Computed values

Task: estimate the r2SCAN result for monoclinic AgBO₆Si₂ [C2/c] (at 600 K).
Answer: size of cubic forces relative to harmonic forces in per cent for classical thermal motion 19, percent of heat-carrying phonon scattering due to four-phonon processes 24 and percentage contribution of tunneling to thermal conductivity 37

Task: estimate the r2SCAN result for Sr6MgRu2O12 [C2/m] (at 300 K).
Answer: size of cubic forces relative to harmonic forces in per cent for classical thermal motion 15 and percent of heat-carrying phonon scattering due to four-phonon processes 13

Q: What does r2SCAN give for monoclinic AuCuS₄ [P2/c] (at 600 K)?
A: The size of cubic forces relative to harmonic forces in per cent for classical thermal motion is 25, the percent of heat-carrying phonon scattering due to four-phonon processes is 14 and the percentage contribution of tunneling to thermal conductivity is 5.

Task: estimate the r2SCAN result for monoclinic N₂S₃Y₄ [C2/m] (at 600 K).
Answer: size of cubic forces relative to harmonic forces in per cent for classical thermal motion 20, percent of heat-carrying phonon scattering due to four-phonon processes 11 and percentage contribution of tunneling to thermal conductivity 5

Q: What does r2SCAN give for rhombohedral Mg₃MoO₆ [R3] (at 300 K)?
A: The size of cubic forces relative to harmonic forces in per cent for classical thermal motion is 16, the percent of heat-carrying phonon scattering due to four-phonon processes is 5 and the percentage contribution of tunneling to thermal conductivity is 7.

Q: What does r2SCAN give for cubic AuCr₄GaS₈ [F4̄3m] (at 300 K)?
A: The size of cubic forces relative to harmonic forces in per cent for classical thermal motion is 17, the percent of heat-carrying phonon scattering due to four-phonon processes is 11 and the percentage contribution of tunneling to thermal conductivity is 4.

Q: What does r2SCAN give for monoclinic GeN₄SiZn₂ [P2₁] (at 600 K)?
A: The size of cubic forces relative to harmonic forces in per cent for classical thermal motion is 19, the percent of heat-carrying phonon scattering due to four-phonon processes is 7 and the percentage contribution of tunneling to thermal conductivity is 2.

Q: What does r2SCAN give for rhombohedral AlInO₃ [R3̄] (at 300 K)?
A: The size of cubic forces relative to harmonic forces in per cent for classical thermal motion is 13, the percent of heat-carrying phonon scattering due to four-phonon processes is 3 and the percentage contribution of tunneling to thermal conductivity is 3.

Task: estimate the r2SCAN result for monoclinic CuF₂ (at 300 K).
Answer: size of cubic forces relative to harmonic forces in per cent for classical thermal motion 22, percent of heat-carrying phonon scattering due to four-phonon processes 13 and percentage contribution of tunneling to thermal conductivity 5

Q: What does r2SCAN give for orthorhombic CuS₃ScSr [Cmcm] (at 300 K)?
A: The size of cubic forces relative to harmonic forces in per cent for classical thermal motion is 20, the percent of heat-carrying phonon scattering due to four-phonon processes is 12 and the percentage contribution of tunneling to thermal conductivity is 7.

Q: What does r2SCAN give for Ca2PdF6 [Cmce] (at 300 K)?
A: The size of cubic forces relative to harmonic forces in per cent for classical thermal motion is 20, the percent of heat-carrying phonon scattering due to four-phonon processes is 6 and the percentage contribution of tunneling to thermal conductivity is 13.

Task: estimate the r2SCAN result for hexagonal GaNiS₇Sm₃ [P6₃] (at 600 K).
Answer: size of cubic forces relative to harmonic forces in per cent for classical thermal motion 25, percent of heat-carrying phonon scattering due to four-phonon processes 9 and percentage contribution of tunneling to thermal conductivity 26

Task: estimate the r2SCAN+rVV10 result for rhombohedral ISSm [R3̄m] (at 300 K).
Answer: size of cubic forces relative to harmonic forces in per cent for classical thermal motion 18, percent of heat-carrying phonon scattering due to four-phonon processes 8 and percentage contribution of tunneling to thermal conductivity 3

Task: estimate the r2SCAN+U result for triclinic O₃SrV [P1̄] (at 300 K).
Answer: size of cubic forces relative to harmonic forces in per cent for classical thermal motion 15, percent of heat-carrying phonon scattering due to four-phonon processes 12 and percentage contribution of tunneling to thermal conductivity 12

Task: estimate the r2SCAN result for tetragonal CaF₈HfLi₂ [I4̄] (at 600 K).
Answer: size of cubic forces relative to harmonic forces in per cent for classical thermal motion 26, percent of heat-carrying phonon scattering due to four-phonon processes 14 and percentage contribution of tunneling to thermal conductivity 32

Task: estimate the r2SCAN+rVV10 result for orthorhombic BaGa₂S₂Te₂ [Cccm] (at 600 K).
Answer: size of cubic forces relative to harmonic forces in per cent for classical thermal motion 27, percent of heat-carrying phonon scattering due to four-phonon processes 20 and percentage contribution of tunneling to thermal conductivity 16

Task: estimate the r2SCAN+U result for monoclinic B₇Fe₃O₁₄ [Cc] (at 600 K).
Answer: size of cubic forces relative to harmonic forces in per cent for classical thermal motion 15, percent of heat-carrying phonon scattering due to four-phonon processes 5 and percentage contribution of tunneling to thermal conductivity 19

Q: What does r2SCAN+rVV10 give for tetragonal AgGa₅Se₈ [P4̄2m] (at 600 K)?
A: The size of cubic forces relative to harmonic forces in per cent for classical thermal motion is 26, the percent of heat-carrying phonon scattering due to four-phonon processes is 27 and the percentage contribution of tunneling to thermal conductivity is 14.

Task: estimate the r2SCAN result for Zn2Sn3O8 [C2/m] (at 600 K).
Answer: size of cubic forces relative to harmonic forces in per cent for classical thermal motion 22, percent of heat-carrying phonon scattering due to four-phonon processes 10 and percentage contribution of tunneling to thermal conductivity 5

Task: estimate the r2SCAN result for orthorhombic Cl₂Yb [Pbca] (at 300 K).
Answer: size of cubic forces relative to harmonic forces in per cent for classical thermal motion 23, percent of heat-carrying phonon scattering due to four-phonon processes 7 and percentage contribution of tunneling to thermal conductivity 15

Q: What does r2SCAN+U give for rhombohedral MoO₁₁P₃Si [R3̄c] (at 300 K)?
A: The size of cubic forces relative to harmonic forces in per cent for classical thermal motion is 13, the percent of heat-carrying phonon scattering due to four-phonon processes is 19 and the percentage contribution of tunneling to thermal conductivity is 13.

Q: What does r2SCAN+U give for tetragonal BaMn₂O₈V₂ [I4₁/acd] (at 600 K)?
A: The size of cubic forces relative to harmonic forces in per cent for classical thermal motion is 22, the percent of heat-carrying phonon scattering due to four-phonon processes is 16 and the percentage contribution of tunneling to thermal conductivity is 52.

Task: estimate the r2SCAN result for monoclinic Cu₂In₂SSe₃ [C2] (at 300 K).
Answer: size of cubic forces relative to harmonic forces in per cent for classical thermal motion 22, percent of heat-carrying phonon scattering due to four-phonon processes 17 and percentage contribution of tunneling to thermal conductivity 2

Task: estimate the r2SCAN+rVV10 result for monoclinic Hg₂MgTe₃ [Cc] (at 300 K).
Answer: size of cubic forces relative to harmonic forces in per cent for classical thermal motion 27 and percent of heat-carrying phonon scattering due to four-phonon processes 36

Q: What does r2SCAN give for CaLa2S4 [I-42d] (at 300 K)?
A: The size of cubic forces relative to harmonic forces in per cent for classical thermal motion is 16, the percent of heat-carrying phonon scattering due to four-phonon processes is 9 and the percentage contribution of tunneling to thermal conductivity is 14.

Task: estimate the r2SCAN+U result for orthorhombic FeLa₂O₇Sb [Imma] (at 600 K).
Answer: size of cubic forces relative to harmonic forces in per cent for classical thermal motion 20, percent of heat-carrying phonon scattering due to four-phonon processes 22 and percentage contribution of tunneling to thermal conductivity 39

Task: estimate the r2SCAN+rVV10 result for tetragonal As₄CdIn₂Si [I4̄2m] (at 300 K).
Answer: size of cubic forces relative to harmonic forces in per cent for classical thermal motion 18, percent of heat-carrying phonon scattering due to four-phonon processes 15 and percentage contribution of tunneling to thermal conductivity 1

Task: estimate the r2SCAN result for Gd2OSe2 [Pnma] (at 600 K).
Answer: size of cubic forces relative to harmonic forces in per cent for classical thermal motion 23, percent of heat-carrying phonon scattering due to four-phonon processes 10 and percentage contribution of tunneling to thermal conductivity 13

Q: What does r2SCAN give for hexagonal LiSbZn [P6₃mc] (at 300 K)?
A: The size of cubic forces relative to harmonic forces in per cent for classical thermal motion is 25, the percent of heat-carrying phonon scattering due to four-phonon processes is 18 and the percentage contribution of tunneling to thermal conductivity is 9.

Task: estimate the r2SCAN+rVV10 result for monoclinic Ca₅MnSe₆ [C2/m] (at 600 K).
Answer: size of cubic forces relative to harmonic forces in per cent for classical thermal motion 26 and percent of heat-carrying phonon scattering due to four-phonon processes 29

Q: What does r2SCAN give for cubic Nd₂O₇Pt₂ [Fd3̄m] (at 600 K)?
A: The size of cubic forces relative to harmonic forces in per cent for classical thermal motion is 18, the percent of heat-carrying phonon scattering due to four-phonon processes is 10 and the percentage contribution of tunneling to thermal conductivity is 8.

Q: What does r2SCAN+rVV10 give for orthorhombic CsCuS [Cmcm] (at 300 K)?
A: The size of cubic forces relative to harmonic forces in per cent for classical thermal motion is 26, the percent of heat-carrying phonon scattering due to four-phonon processes is 18 and the percentage contribution of tunneling to thermal conductivity is 6.